First-principles data

## rutile GeO2 (P42/mnm), Al on Ge's site next to N on O's site, charge +1, spin 1/2, about C1 symmetry, nucleus: O with 1 N at 1.42 Å, 1 Al at 1.97 Å and 1 Ge at 2.03 Å, 1.42 Å from the atom with the most spin
HSE06 results
remark: this charge is never the stable one
p contribution to the site's PAW-sphere spin magnetisation: 0.044 electrons

## the reaction Ir(EtCp)(cod)* → Ir(cyclo[C(CHCH3)CHCHCHCH])(cod)* + H* on Ir(211) precovered with 7.7 O per nm², 1.82 nm² cell, cod: 1,5-cyclooctadiene
harmonic transition-state theory on rev-vdW-DF2 results
remark: this method missed its lab check on clean surfaces' barriers; any barrier to entering the layer is left out; may be too fast, as any rise to the separated fragments isn't counted
log10(s_r) at 300 °C, with s_r the reactive sticking coefficient without blocking by the layer: 0.0